Simulation summary

We ran DFT-PBEsol on Se substituting for S (SeS) in cattierite (CoS2) (6.25% Se substitution) and found that its DOS near E_F (about ±0.4 eV) is 0.596 states/eV per atom, its spin polarization around the Fermi energy is 17.79 % and its largest local magnetic moment (spin contribution) is 0.750 μ_B.